{"formula": "K3La2TbS6", "sg": "C2/m", "xc": "MACE-MPA-0 (machine-learned potential)", "compression modulus [GPa]": 36}
{"formula": "TaMoAu2", "sg": "No. 65", "case": "on the lattice of TaMoIr2", "xc": "PBEsol", "D(E) averaged from about 0.2 eV below to about 0.2 eV above EF [states/eV per atom]": 0.917, "average vF [10⁵ m/s]": 3.738}
{"formula": "ordered Hf0.75Ti0.25Ir", "sg": "No. 44", "xc": "PBEsol", "V/N [Å3/atom]": 16.4}
{"formula": "ZrTiGe2Sb2", "sg": "No. 99", "xc": "PBEsol+DMFT", "maximum dynamically screened moment of a d shell in the paramagnetic state [μ_B]": 0.097, "largest instantaneous d-shell moment m_inst [μ_B]": 1.639, "quasiparticle mass enhancement 1/Z": 1.063}
{"formula": "HfSn2PtS8", "sg": "C2/m", "case": "+3% biaxial strain in the (100) plane", "xc": "HSE06", "calculated lowest direct bandgap [eV]": 1.779, "strain energy per atom [meV/atom]": 8.546, "⟨σ∥⟩ (tension positive) [GPa]": 1.904}
{"formula": "Mg2CdZnSe4", "sg": "No. 160", "xc": "r2SCAN", "volumetric mass density [g/cm^3]": 5.439, "mean nearest-neighbor separation [Å]": 2.725, "a [Å]": 3.880, "lattice parameter c [Å]": 38.11, "⟨dNN⟩ (Se site, 6-fold coordination) [Å]": 2.746}
{"formula": "FePdCu2", "sg": "No. 99", "case": "+2% uniaxial strain along [100]", "xc": "r2SCAN", "magnetic moment [Bohr magnetons per atom]": 0.83}
{"formula": "Zn4SSe2Te", "sg": "No. 156", "xc": "Stillinger-Weber (force field)", "remark": "without LO-TO splitting", "maximum zone-center phonon frequency (no LO-TO splitting) [cm⁻¹]": 424}